HSE06 predicts that In2AlAs3(100) surface (space group C2, #5) (t_film = 18.9 Å) has a calculated VBM–CBM gap of 1.45 eV.
DD-RSH-CAM predicts that Ba2GeO4 (space group P21/m, #11) has a calculated VBM–CBM gap of 7.27 eV.
LDA gives Rb2PoCl6(101) surface (space group I4/m, #87) (t_film = 17.9 Å) a calculated VBM–CBM gap of 3.30 eV.
HISS gives Cs2RbGaF6(110) surface (space group Fm-3m, #225) (t_film = 12.9 Å) a calculated VBM–CBM gap of 7.95 eV.
r2SCAN gives Zr3PdZn2 (space group P4/mmm, #123) a calculated VBM–CBM gap of 0.00 eV.
HSE06 gives Ca3Sn(0001) surface (space group P63/mmc, #194) (t_film = 5.6 Å) a calculated VBM–CBM gap of 0.00 eV.
HSE06 gives CaZrGe2O7 (space group C2) a calculated VBM–CBM gap of 5.97 eV.
MS0 gives Zr2Pt2Te3Se5 (space group Pm, #6) a calculated VBM–CBM gap of 0.00 eV.
LDA gives WPt3Cu2(101) surface (space group P4/mmm, #123) (t_film = 8.0 Å) a calculated VBM–CBM gap of 0.00 eV.
HSE12 gives MnNi2Al3(110) surface (space group P4/mmm, #123) (t_film = 4.0 Å) a calculated VBM–CBM gap of 0.00 eV.
r2SCAN gives a (110) film of Pd5Sn (about 9 Å thick ({111} on the underlying cubic axes)) a calculated VBM–CBM gap of 0.00 eV.
HSEsol predicts that CaZr4Zn5 (space group P4/mmm, #123) has a calculated VBM–CBM gap of 0.00 eV.
HSE06 gives WRh2Al (space group P4/mmm) a calculated VBM–CBM gap of 0.00 eV.
HSE06 gives MnAgAl2(110) surface (space group P4/mmm, #123) (t_film = 3.9 Å) a calculated VBM–CBM gap of 0.00 eV.
PBEsol+D3(BJ) predicts that Sr2SnS3 (space group C2/c, #15) has a calculated VBM–CBM gap of 1.76 eV.
HISS predicts that the (101) surface of Y3AgZn2 (space group P4/mmm) (10.1 Å film) has a calculated VBM–CBM gap of 0.00 eV.